DFT results

Compound  Symmetry  System  Method  Remark  Result
Mg2Cd3S4Se (11-20)  R3m, No. 160  8.2 Å film  PET-OMAD-S (machine-learned potential)  -  surface energy 0.5 J m⁻²
Ti2SiN  P63/mmc, No. 194  neutral N-on-Si antisite, 32-atom cell  r²SCAN  -  mean radial displacement of the defect's first coordination shell (positive outward) -0.012 Å; largest host-atom relaxation distance 0.113 Å
Sc4PdGa3  Pmm2, No. 25  Sc-site Nb (next to 7 Ga), 1 in 16  r²SCAN  -  length of lattice vector a 3.505 Å; b 4.175 Å; lattice parameter c 10.43 Å; doped-site bond distance d_avg, averaged over the 7 nearest neighbours 2.787 Å; ΔV_atom/V_atom -1.244 %
2H delafossite copper aluminum dioxide  -  Al-site Ru, 12.5% Ru  r2SCAN+rVV10  -  total spin moment per cell 1 μ_B; largest atomic spin magnetic moment 0.689 μ_B
Cd3HgSe2Te2  Amm2, No. 38  Te-site As, 1 in 8  PET-OMat-S (machine-learned potential)  -  substitution energy E_sub 1.1 eV
CrIr  P-6m2  (11-20) surface, 6.6 Å film  HSE06  -  work function φ 4.6 eV
Al4Ti3O12  R-3, No. 148  -  HSE06  -  volume per atom 9 A^3/atom
Zr8NO2  P-3m1  -  r²SCAN  -  density of states within about 0.4 eV of the Fermi energy 0.711 states/eV per atom
CaMg2CdSe4  I4/mmm, No. 139  -  rMS-RPBEl  -  formation enthalpy -1.2 eV atom⁻¹
MgAu4CuAl2  R-3m, No. 166  -  r2SCAN+D3(BJ)-ATM  -  density of states within about 0.2 eV of the Fermi energy 0.251 states/eV per atom
MoB (molybdenum monoboride)  -  thin (100)-oriented layer, about 8 Å thick, with Ta for the outermost Mo  r²SCAN  -  work function φ 4.6 eV
CuPt3Co4O8  R-3m  -  PBEsol+DMFT  -  largest local d moment surviving at long times in the paramagnet 0.003 μ_B; largest instantaneous d-shell moment m_inst 1.048 μ_B; quasiparticle mass renormalization 1.020
VNb2TaO8  Imm2  (010) surface, 6.8 Å film  r²SCAN  not the ground state  net magnetic moment μ 0.2 μB per atom
copper(II) aluminate spinel  -  neutral Cu-on-Al antisite, 28-atom cell, from the pure elements  PBEsol  doubtful  formation energy E_f 6.3 eV
CdHg2Se3  Cmc21  -  HSE06  -  hole conductivity effective mass (directional harmonic mean) 0.138 m_0
TiTa2NbCo8  Pmm2, No. 25  neutral Ta vacancy defect (next to 12 Co, 2 Nb and 2 Ta), 24-atom cell  HSE06  -  density of states within about 0.4 eV of the Fermi energy 0.571 states/eV per atom; electron spin polarization in an energy window around EF 16.94 %; total spin moment per cell 29.43 μ_B; largest atomic spin magnetic moment 2.157 μ_B
AuSnSb  R3, No. 146  -  vdW-DF2  doubtful: it includes the strain energy of another functional's geometry  formation enthalpy 0.1 eV atom⁻¹
Sn4Ge4Se5Te3  Pm  -  r2SCAN+rVV10  -  electron effective mass 0.23 m_0
Mg2ZrTi  -  thin (110)-oriented layer, about 8 Å thick, with Ag for the outermost Mg  HSE06  -  net magnetic moment μ 0.3 μB per atom
Mn2GeSe4  I-42m  (101) surface, 5.1 Å film  HSE06  not the ground state; doubtful: this k-mesh is coarse for a metal  conduction band minimum below the vacuum level 4.1 eV
Sr2CoNbO6  Fm-3m  La substituting for Sr, 1 in 8  sX-LDA  doubtful: the cells may be in different spin or electronic states, so their differences needn't come from the stated change  computed maximum gap around the Fermi energy 1.391 eV; computed ε(lowest unoccupied) − ε(highest occupied) 1.391 eV; total spin moment per cell 15 μ_B
SbSe  C2/m, No. 12  2D sheet, 1 layer  HSE06+D3(BJ)  doubtful  computed lowest direct bandgap 0.382 eV
Sr2ZnGa4Al3  P-4m2, No. 115  neutral Sr vacancy defect, 30-atom cell  HSE06  -  density of states within about 0.4 eV of the Fermi energy 0.274 states/eV per atom
Sc4SbTe3  Cmmm  Sn substituting for Sb, 1 in 4  PBEsol  -  density of states within about 0.4 eV of the Fermi energy 0.623 states/eV per atom